| Formula | Symmetry | Functional | Result |
|---|---|---|---|
| La2FeSbO7 | Imma | HSE | electronic dielectric constant 4.37; RI 2.09; birefringence Δn 0.081; below-gap reflectance 0.125; electronic polarizability α$_e$ 18.7 Å³ per formula unit |
| BaMoOF4 | Pbcm | r²SCAN+U and HSE06 | electronic dielectric constant 3.81; ε$_{ionic}$ 8.23; RI 1.95; birefringence Δn 0.824; below-gap reflectance 0.104; electronic polarizability α$_e$ 12.0 Å³ per formula unit |